First-principles data

crystal, system, functional, ⟨dNN⟩ [Å], slab thickness between the outermost nuclei [Å], shortest interatomic distance [Å]
B1 PbS, "(110) surface, 8.5 Å thick layer", DFT (PBE), 2.753, 6.472, 2.748